Computed values

Within rev-vdW-DF2, the reaction (EtCp)* → CH3CH2CCHCHCHCH* on Co/Si-terminated CoSi2(110) is found to have a length of the breaking C-C bond at the TS of 2.11 Å, a magnitude of the imaginary vibrational wavenumber at the saddle point, slab kept rigid of 306 1/cm, a net charge on the adsorbate at the saddle point (Bader partitioning) of -1.54 e and a ΔZPE‡ (forward) of -0.07 eV.